DFT results

We ran r2SCAN+rVV10 on Ge2SnF8 (C2/m) and found that its energy of formation is -2.43 eV per atom. We ran mTASK on orthorhombic Cd2SSe (Pmm2, No. 25) and found that its theoretical widest gap near the Fermi level is 2.425 eV and its theoretical gap between filled and empty levels is 2.425 eV. We ran LDA on an orthorhombic bismuth oxysulphide(001) slab (Pnnm, No. 58) (5.7 Å film) and found that its electron affinity is 5.07 eV. We ran HSE06 on Zr substituting for Nb in KNbO3 (Amm2) (1 in 8) and found that its theoretical widest gap near the Fermi level is 3.275 eV, its theoretical gap between filled and empty levels is 0.000 eV and its largest spin moment on one atom is 0.077 μB. When In_Fe in epsilon-iron monosilicide (1 in 16) is calculated with BEEF-vdW (remark: doubtful: the moment doesn't fit the electron count, so bands are partly filled on this k-mesh), the net spin moment of the cell is 1.947 μB and the largest spin moment on one atom is 0.347 μB. We ran r2SCAN on hexagonal Hf6HgBiPb (P-6, No. 174) and found that its volume is 22.5 Å³ per atom. When Ga substituting for Si (site 1 of 3) in GeSi6 (I41/amd) (8.33% Ga) is calculated with HSE06, the theoretical widest gap near the Fermi level is 0.256 eV and the theoretical gap between filled and empty levels is 0.000 eV. We ran PBEsol on a tetragonal SrRhGa3(100) slab (I4mm, No. 107) (6.5 Å film) and found that its surface energy is 1.03 J/m². When a monoclinic HfTaNiSi2(010) slab (C2/m, No. 12) (3.8 Å film) is calculated with r2SCAN+rVV10, the work function is 4.49 eV. When a tetragonal Fe2Co(110) slab (I4/mmm, No. 139) (7.9 Å film) is calculated with HSE06 (remark: doubtful: the cells may be in different spin or electronic states, so their differences needn't come from the stated change), the work function is 4.75 eV. When a two-dimensional (2D) nanosheet of monoclinic VSnS2Se2 (Pm, No. 6) (2 layers) is calculated with LDA (remark: doubtful), the spin polarisation near the Fermi level is 52.08 %. When hexagonal Zr6GeBi2 (P-62m, No. 189) is calculated with PBEsol, the theoretical band gap is 0.00 eV. When a monoclinic HfTi4MoN6(100) slab (C2/m, No. 12) (13.6 Å film) is calculated with OFR2, the density of states within about 0.2 eV of the Fermi level is 0.376 states/eV per atom. We ran revTPSS on triclinic SnGeSe2Te2 (P1, No. 1) and found that its median energy of the optical transitions is 3.348 eV. We ran r2SCAN0 on Se_Te (site 4 of 5) in monoclinic Hg3Zn2Te5 (Cm, No. 8) (1 in 15) and found that its theoretical widest gap near the Fermi level is 1.418 eV and its theoretical gap between filled and empty levels is 1.418 eV. We ran PBEsol+SOC on a tetragonal TaRh(001) slab (P4/nmm, No. 129) (11.9 Å film) and found that its density of states within about 0.2 eV of the Fermi level is 1.056 states/eV per atom. We ran r2SCAN+SOC on Ti_Sc in tetragonal Y4ScAs5 (I4/m, No. 87) (1 in 4) (remark: doubtful: it includes the strain energy of another functional's geometry) and found that its substitution energy is 1.71 eV. We ran PBEsol on a tetragonal MgZnO2(001) slab (I4_1/amd, No. 141) (8.5 Å film) and found that its surface energy is 0.86 J/m². We ran HSE12s on a trigonal Ni2H(10-10) slab (P-3m1, No. 164) (10.9 Å film) and found that its net moment is 0.60 μB per atom. When Sb substituting for As (8-fold site) in WAs2 (C2/m) (1 in 24) is calculated with r2SCAN-L, the density of states within about 0.4 eV of the Fermi level is 0.409 states/eV per atom. When a rhombohedral Rb2K2CdP2(11-20) slab (R-3m, No. 166) (14.5 Å film) is calculated with SG4, the theoretical band gap is 0.46 eV. We ran SevenNet-0 (machine-learned potential) on Zn_Ga in tetragonal Mg2Rh5GaB2 (P4/mbm, No. 127) (1 in 4) and found that its substitution energy is 0.74 eV. We ran BEEF-vdW on Fe_Zn (site 1 of 3) in monoclinic Hg2Zn3Se5 (Cm, No. 8) (1 in 9) (remark: doubtful: the moment doesn't fit the electron count, so bands are partly filled on this k-mesh) and found that its net spin moment of the cell is 4.222 μB and its largest spin moment on one atom is 3.350 μB. We ran PBEsol on Ag_Pd (next to 6 Cu and 8 Pd) in trigonal Pd7Cu4Ga (P-3m1, No. 164) (1 in 21) (remark: doubtful: the average over energy may be far from the value at the Fermi level itself, and can even change the other way) and found that its density of states within about 0.4 eV of the Fermi level is 0.556 states/eV per atom. When Te_Sb (site 2 of 2) in monoclinic Rb3KAg2Sb2 (Pm, No. 6) (1 in 8) is calculated with SevenNet-l3i5 (machine-learned potential), the substitution energy is -1.08 eV. We ran optB86b-vdW on GeGaSbSe (P3m1) (remark: doubtful: it relaxed to a cell whose proportions differ from the given one's by over 8%) and found that its lowest optical phonon at the zone centre (negative if imaginary) is 48.04 cm⁻¹. We ran HSE06+D3 on a two-dimensional (2D) nanosheet of orthorhombic WSTe (Pmma, No. 51) (3 layers) and found that its theoretical band gap is 1.49 eV. When a rhombohedral Fe2CoNi2(10-11) slab (R-3m, No. 166) (6.4 Å film) is calculated with r2SCAN+rVV10, the density of states within about 0.2 eV of the Fermi level is 0.824 states/eV per atom, the spin polarisation near the Fermi level is -65.19 % and the largest spin moment on one atom is 3.136 μB. We ran PBEsol on VGeO4 (I41md) and found that its net moment is 0.17 μB per atom. When rhombohedral Ru3IrS8 (R-3, No. 148) is calculated with revTPSS, the density of states within about 0.4 eV of the Fermi level is 0.353 states/eV per atom. We ran r2SCAN on H_i× in orthorhombic Ta2NbMoB4 (Amm2, No. 38) (24-atom cell) and found that its density of states within about 0.4 eV of the Fermi level is 0.306 states/eV per atom. When monoclinic MgCd3SeSTe2 (Cm, No. 8) is calculated with LDA, the volume is 29.0 Å³ per atom.